transition-state theory on r2SCAN+rVV10 (no better than guessing on published processes) gives the initial uptake of (2,4-dimethylpentadienyl)(ethylcyclopentadienyl)ruthenium after the inhibitor acetylacetone (enol) (100 Pa; a layer with a one-molecule gap in each cell wherever it stays) on bare Ru(0001) versus amorphous SiO2 with 4.1 OH per nm² (precursor at 10 Pa) (remark: this method missed its lab check on sticking probabilities; first steps on ideal surfaces, not a film's selectivity; one patch of a glass that a learned potential made; the limits are for a further step that takes 1 s or no time; the slab has a lower form; this approach missed its lab check on selectivity; uptake on Ru(0001) may be too high; uptake on SiO2 is rough) a lower bound on log10 of the ratio of uptake rates, Ru(0001) to SiO2, at 150 °C of 0.0 and an upper limit of the log10 uptake-rate ratio Ru(0001)/SiO2 at 150 °C of 7.8.